Simulation summary

Task: estimate the r²SCAN+rVV10+SOC result for NbP₂Ta in #25.
Answer: cell volume per atom 16 Å3/atom